| Crystal | Space group | Case | Method | Remark | ΔE_N (RPBE) [eV] |
|---|---|---|---|---|---|
| AcZn | Pm-3m | (110) surface | RPBE | - | -0.91 |
| La6Fe9Al5 | I4/mcm | (001) surface | RPBE | - | -2.23 |
| (010)-oriented Sc₃Se surface | Cmcm | - | RPBE | - | -3.41 |
| (001)-oriented Sr₄AuZn₃ surface | Pmm2 | - | RPBE | - | -0.49 |
| (103)-oriented SmCu₂Ge₂ surface | I4/mmm | - | RPBE | - | 0.45 |
| SrTl2 | P63/mmc | (10-12) surface | RPBE | relaxed again to a volume 11% larger than its try's | 1.09 |
| (10-10)-oriented Rb₃As surface | P6₃/mmc | - | RPBE | relaxed again to a volume 16% larger than its try's | 1.62 |
| (0001)-oriented RuIr surface | P-6m2 | - | RPBE | - | -0.62 |
| (010)-oriented Mn₂Co₃Ga surface | Cmmm | - | RPBE | - | -1.21 |
| Ac₂TlGe₂ | P4/mbm | - | RPBE | - | -0.42 |
| (112)-oriented HfZnGe₂ surface | P4/nmm | - | RPBE | - | -0.04 |
| DyMgAg | P-62m | (11-21) surface | RPBE | - | -1.69 |